Calculations on In4PbGe3Te4 (Pm, No. 6) with PET-OMAD-S (machine-learned potential) (remark: doubtful: it includes the strain energy of another functional's geometry) yield a formation energy of -0.13 eV atom⁻¹.

Calculations on a (11-20) slab of Zn2WMoN4 (P-6m2, No. 187) (7.2 Å thin film) with rev-vdW-DF2 (remark: doubtful) yield a WF of 4.33 eV.

With HISS, we obtain for NaTmS2 (R-3m) a largest local spin magnetic moment μ_spin of 1.992 μ_B.

With r2SCAN, we obtain for the Ti_V defect in Sr2VN3 (C2/c, No. 15) (1 in every 4 substituted) a unit-cell edge length a of 5.735 Å, a cell parameter along the b axis of 11.03 Å, a c of 12.35 Å, a mean dopant–neighbour distance over the 4 closest atoms of 1.903 Å and a relative change in mean atomic volume of 1.429 %.

Calculations on the Fe_Cr defect in CrAl (Fd-3m, No. 227) (1 in every 16 substituted) with mBEEF (remark: doubtful: the k-mesh, or the interpolation on it, may be too coarse) yield a net spin magnetic moment per cell of 0.149 μ_B.

With r2SCAN, we obtain for NiPtO3 (R-3, No. 148) (remark: not the ground state) a harmonic average of the effective mass of holes over crystal directions of 1.374 m_0 and a largest local spin magnetic moment μ_spin of 1.631 μ_B.

Calculations on a neutral N vacancy (site 3 of 3) in Mg2MnGaN4 (Pmn21) (32-atom cell, from the pure elements) with HSE06 (remark: doubtful: it includes the strain energy of another functional's geometry) yield a defect formation energy of 1.39 eV.

With optB86b-vdW, we obtain for the Hf_Ta defect in γ-Ba4Ta2O9 (P6_3/m, No. 176) (1 in every 4 substituted) a net spin magnetic moment per cell of 1 μ_B and a largest local spin magnetic moment μ_spin of 0.143 μ_B.